{"formula": "Mo(CH2CHCHCH2)3* dissociation into Mo(CH2CHCHCH2)2* and CH2CHCHCH2* on Mo(110)", "xc": "harmonic transition-state theory on r2SCAN+rVV10//rev-vdW-DF2", "remark": "the same calculation in rev-vdW-DF2 missed its lab check on barriers; the barrier may be far too high, as the path may not begin at the reactant's lowest pose; no saddle, as the path falls straight to the products", "decadic logarithm of the forward rate coefficient in s⁻¹ at 200 °C": -2.7, "decadic logarithm of the forward rate coefficient in s⁻¹ at 300 °C": 0.0, "decadic logarithm of the forward rate coefficient in s⁻¹ at 400 °C": 1.9}